D022-Ni$_{3}$Ti; DFT-r2SCAN; electronic density of states near the Fermi level (within about 0.2 eV) 0.711 states/eV per atom; mean Fermi speed 2.412 10⁵ m/s